First-principles data

According to r²SCAN+rVV10, a C atom (in C2H6Ga; bonded to 3 H and Ga; one of 2 alike) of reacted GaMe3 (split into C2H6ClGa (with Cl from the slab, with no bond to the surface) and CH3 (on Si)) on (2×1)-reconstructed Si(100) surface with each dimer atom capped by one Cl (θ = 0.85 nm⁻²) (remark: other products may be lower) has a bond length C-H of 1.09 Å, a bond length C-Ga of 1.94 Å and a height above the adsorbate-free surface's top heavy atom of 2.7 Å.
At the r²SCAN+rVV10 level, a C atom (bonded to H and 2 C; one of 3 alike) of intact adsorbed pyridine on Mo(110) slab with a p(2×1) array of O adatoms in threefold-coordinated hollows (½ monolayer) (θ = 0.89 nm⁻²) shows a bond length C-H of 1.08 Å, a shortest bond length C-C of 1.38 Å, a longest bond length C-C of 1.39 Å and a height above the adsorbate-free surface's top heavy atom of 2.7 Å.
At the r²SCAN+rVV10 level, a C atom (in C7H9O2Si; bonded to H and 2 C; one of 5 alike) of the adsorbed product of the step O-SiPh(OMe)2* + H2O → O-SiPh(OH)(OMe)* + MeOH (earlier: SiPh(OMe)3 binds at O-H and loses OMe as MeOH) on amorphous SiO2 with 4.1 OH per nm² (coverage 0.69 per nm²) (remark: one small patch, and a learned potential made the glass; the surface is metastable, as it has a lower form; the product may have lower forms) shows a bond length C-H of 1.08 Å, a bond length C-C of 1.39 Å and a height above the adsorbate-free surface's top heavy atom of -1.1 Å.
At the r²SCAN+rVV10 level, a C atom (bonded to 2 H, O and C) of intact adsorbed EtOH on clean GaAs(110) slab (θ = 0.74 nm⁻²) shows a bond length C-H of 1.09 Å, a bond length C-O of 1.45 Å, a bond length C-C of 1.51 Å and a height above the adsorbate-free surface's top heavy atom of 2.4 Å.
At the r²SCAN+rVV10 level, a C atom (bonded to 3 H and Si; one of 3 alike) of intact adsorbed SiMe3(NMe2) on bare Ru(0001) slab (θ = 0.99 nm⁻²) shows a bond length C-H of 1.09 Å, a bond length C-Si of 1.88 Å and a height above the adsorbate-free surface's top heavy atom of 5.2 Å.
According to r²SCAN+rVV10, a C atom (bonded to 3 H and O; one of 3 alike) of intact adsorbed Si(nPr)(OMe)3 on hydroxylated (1̄11) surface of monoclinic HfO₂ with 2.3 terminal and 2.3 bridging OH groups per nm² (θ = 0.76 nm⁻²) has a bond length C-H of 1.09 Å, a bond length C-O of 1.43 Å and a height above the adsorbate-free surface's top heavy atom of 1.5 Å.
At the r²SCAN+rVV10 level, a C atom (in CH3Al; bonded to 3 H and Al) of reacted AlHMe2 (split into CH3Al (on Ir and O), H (on Ir) and CH3 (on O)) on O-covered Ir(111) (0.25 ML, fcc sites, 2×2) (θ = 0.98 nm⁻²) (remark: other products may be lower) shows a bond length C-H of 1.09 Å, a bond length C-Al of 1.94 Å and a height above the adsorbate-free surface's top heavy atom of 2.6 Å.
At the r²SCAN+rVV10 level, a C atom (bonded to H and 2 C, and to Al of the surface; one of 2 alike) of intact adsorbed MgCp2 on clean (0001) face of Al₂O₃ in the alpha phase (θ = 0.73 nm⁻²) (remark: partly dissociated, with a bond stretched by over 18%) shows a bond length C-H of 1.09 Å, a shortest bond length C-C of 1.43 Å, a longest bond length C-C of 1.45 Å, a bond length C-Al (to the surface) of 2.11 Å and a height above the adsorbate-free surface's top heavy atom of 2.6 Å.